Computed values

## HfTa₂Si₂ [#127]
SCAN+rVV10 results
V/N: 15.9 Å³ per atom

## Ag₂SnSe₃ [#43], point defect V_Se× (site 1 of 3), 24-atom cell, μ_i = μ_i(pure element)
HSE06 hybrid DFT results
remark: doubtful: it includes the strain energy of another functional's geometry
formation energy E_f: 1.84 eV

## PtCu [Pm-3m]
N12 results
remark: doubtful: the average over energy may be far from the value at the Fermi level itself, and can even change the other way
density of states within about 0.4 eV of the Fermi energy: 1.164 states/eV per atom

## Y₅ScAs₃Te₃ [#8]
MACE-MPA-0 (machine-learned potential) results
V/N: 26.4 Å³ per atom

## SrMnRhGe2, (100) film, about 8 Å thick, with Fe for the outermost Mn
HSE06 hybrid DFT results
total magnetic moment per atom: 0.58 μB per atom

## SrCaCr2O8 [I-4m2], neutral O vacancy (site 1 of 2), 36-atom cell
r²SCAN+rVV10 results
total spin moment per cell: 2 μ_B
largest local spin magnetic moment μ_spin: 0.889 μ_B

## ordered Zr₀.₅Ti₀.₅CoNiZn [#115]
DFT (PBEsol) results
density of states within about 0.4 eV of the Fermi energy: 0.617 states/eV per atom

## Zr₆PS₉Te₂, two-dimensional crystal, near pair
DFT (PBEsol) results
remark: doubtful
electron affinity χ: 5.05 eV

## WAgCu, (100)-oriented slab, with a thickness of about 11 Å
DFT (PBEsol) results
workfunction: 4.53 eV

## beta-Si3N4 [P63/m], Cd substituting for Si, 1 in 18
r2SCAN meta-GGA results
substitutional energy: 8.64 eV

## Mn₃Co₅Ni₂ [#123], (110)-oriented surface, 3.4 Å thin film
DFT-LDA results
remark: not the ground state
workfunction: 4.58 eV

## Al₃P₂Sb [#44], point defect Sb_P×, 54-atom cell, μ_i = μ_i(pure element)
HSE06 hybrid DFT results
remark: doubtful: it includes the strain energy of another functional's geometry
formation energy E_f: 1.16 eV

## TiMnSe₄ [#12]
vdW-DF2 results
remark: doubtful: it includes the strain energy of another functional's geometry
enthalpy of formation: -0.73 eV/atom

## HfSn₃S₅Se₃ [#8], point defect I_Se (site 2 of 3), 1 out of 6
DFT-LDA results
remark: doubtful: it includes the strain energy of another functional's geometry
substitutional energy: -0.50 eV

## RbTlI₂ [#166], point defect Pb_Tl, 1 out of 7
vdW-DF-cx results
total spin moment per cell: 1 μ_B
largest local spin magnetic moment μ_spin: 0.568 μ_B

## Ta₄Nb₃C₇ [#166], point defect Ti_Ta (site 1 of 2), Ti doping level: 25%
HSE12s results
density of states within about 0.4 eV of the Fermi energy: 0.256 states/eV per atom

## Mg₅NiZn₄ [#123], (110)-oriented surface, 9.0 Å thin film
r2SCAN meta-GGA results
density of states within about 0.2 eV of the Fermi energy: 0.369 states/eV per atom

## YCu₂O₄ [#15], point defect Cd_Cu, 1 out of 8
HSE06 hybrid DFT results
density of states within about 0.4 eV of the Fermi energy: 0.000 states/eV per atom
total spin moment per cell: 3 μ_B
largest local spin magnetic moment μ_spin: 0.709 μ_B

## Fe₃PtNi₄ [#65]
MACE-MPA-0 (machine-learned potential) results
enthalpy of formation: -0.09 eV/atom

## MgAl₂GeN₄ [#121]
PBEsol+D3(BJ) results
remark: doubtful
reciprocal of the direction-averaged inverse hole effective mass: 0.700 m0

## Ta₅Ti₃C₈ [#160], point defect Si_C (site 8 of 8), Si doping level: 4.17%
r2SCAN meta-GGA results
density of states within about 0.4 eV of the Fermi energy: 0.286 states/eV per atom

## α-arsenic(III) telluride, point defect Rh_As (3-fold site), 1 out of 12
r²SCAN0 results
remark: doubtful: the k-mesh, or the interpolation on it, may be too coarse
calculated max. energy gap near E_F: 1.656 eV
calculated highest occupied to lowest unoccupied eigenvalue gap: 1.656 eV
experimental value: undoped As2Te3 (C2/m): band gap = 1.0 eV (298 K)

## Ir3Cu4Al3 [P2/m], (100) surface, 16.9 Å film
HSE06 hybrid DFT results
calculated bandgap energy: 0.00 eV

## AgZn5Ga4 [R-3m]
r2SCAN meta-GGA results
remark: doubtful
density of states within about 0.4 eV of the Fermi energy: 0.253 states/eV per atom

## RuNi₃Cu₂ [#156], (112̄0)-oriented surface, 5.1 Å thin film
HISS results
density of states within about 0.2 eV of the Fermi energy: 0.237 states/eV per atom
spin polarization near the Fermi level: -5.85 %
largest local spin magnetic moment μ_spin: 2.083 μ_B

## YNi₂Cu₄ [#139], (101)-oriented surface, 3.8 Å thin film
mBEEF results
calculated bandgap energy: 0.00 eV

## IrPTe [#198]
HSE06 hybrid DFT results
calculated bandgap energy: 1.52 eV

## D022 tantalum trialuminide, point defect Mg_Al (site 1 of 2), 1 out of 27
BEEF-vdW results
density of states within about 0.4 eV of the Fermi energy: 0.210 states/eV per atom

## Ta₂Mo₃CrC₆ [#156]
HSE06 hybrid DFT results
density of states within about 0.4 eV of the Fermi energy: 0.319 states/eV per atom

## NpRh₃ [#166]
HISS results
total magnetic moment per atom: 0.79 μB per atom

## MnCO₃ (manganese(II) carbonate) [#13], (001)-oriented surface, 11.6 Å thin film
r²SCAN+rVV10 results
remark: not the ground state
calculated bandgap energy: 3.03 eV

## Ca₃InN₃ [#63], point defect Nᵢ×, periodic cell with 28 atoms
DFT (PBEsol) results
total spin moment per cell: 1 μ_B